Simulation summary

r²SCAN predicts that ScTiFe3Si [P63mc] has a cell volume per atom of 13.6 A^3/atom.
r²SCAN gives SrCdAlF7 [P21/c] a cell volume per atom of 12.3 A^3/atom.